Calculated properties

* Hf3Pb2 [P4/mbm, #127]: SevenNet-l3i5 (machine-learned potential) ΔH_f 0.09 eV/atom
* Cu2CdGeSeS3 [P1, #1]: SevenNet-l3i5 (machine-learned potential) ΔH_f -0.39 eV/atom
* K2Zr2O5 [C2/m, #12]: r2SCAN meta-GGA ΔH_f -3.03 eV/atom
* Pd8Zn2Bi [C2/m, #12]: DFT (PBEsol) ΔH_f -0.32 eV/atom
* Cs2KInCl4 [Cm]: r2SCAN meta-GGA ΔH_f -1.89 eV/atom
* MgYNi4 [F-43m]: DFT (PBEsol) ΔH_f -0.40 eV/atom
* Zr3SSe5 [Cm, #8]: r²SCAN+rVV10 ΔH_f -1.62 eV/atom
* Hg2ZnTe3 [P-3m1]: PET-OMat-S (machine-learned potential) ΔH_f -0.06 eV/atom